Computed values

| compound | symmetry | system | theory | remark | result |
|---|---|---|---|---|---|
| Pd7Li3 | C2/m | - | DFT (PBEsol) | - | density of states within about 0.2 eV of the Fermi energy 0.785 states/eV per atom |
| RePt3 | P63/mmc | - | r2SCAN meta-GGA | - | Voigt–Reuss–Hill shear modulus 110.0 GPa; VRH-averaged elastic modulus E 294.4 GPa; C11 464.3 GPa; C12 232.4 GPa; C13 207.0 GPa; C33 518.5 GPa |
| Nb5Pd2 | I4/mmm | - | HSE06 hybrid DFT | - | calculated band gap 0.0 eV |
| ReSnTeS2Se | Cm | - | rVV10 | - | ΔHf -0.3 eV atom⁻¹ |
| O3-NaCoO2 | - | - | DFT (PBEsol) | - | volume per atom 9 A^3/atom |
| Mn2RhN | P-6m2 | - | r2SCAN+rVV10 | doubtful: a missing or small moment may come from starting with too little spin, or none | density of states within about 0.2 eV of the Fermi energy 1.127 states/eV per atom; average Fermi velocity 2.748 10⁵ m/s |
| CaLa2TiP4 | P2/m | - | r2SCAN meta-GGA | - | density ρ 4.350 g cm⁻³; average nearest-neighbor distance 2.749 Å; lattice constant a 6.905 Å; cell parameter along the b axis 4.054 Å; c lattice constant 7.074 Å; β (conventional cell) 109.3 deg |
| Ni2GeS4 | Fd-3m | - | HSE06 hybrid DFT | - | volume per atom 17 A^3/atom |
| Pb3Zn3SeTe5 | P3m1 | - | DFT-LDA | - | volume per atom 34 A^3/atom |
| Rb4KNaAs2 | P-6m2 | lattice parameters set to Rb4KNaSb2 values | r2SCAN meta-GGA | - | average nearest-neighbor distance 3.612 Å; average As-site bond length (11 nearest neighbors) 3.786 Å |
| LaAgInGa2 | Imm2 | - | r2SCAN meta-GGA | - | density ρ 7.485 g cm⁻³; average nearest-neighbor distance 2.740 Å; lattice constant a 4.357 Å; cell parameter along the b axis 4.433 Å; c lattice constant 11.51 Å; average Ag-site bond length (5 nearest neighbors) 2.662 Å |
| Zr4TaC4 | I4/m | - | HSE06 hybrid DFT | - | density of states within about 0.2 eV of the Fermi energy 0.409 states/eV per atom |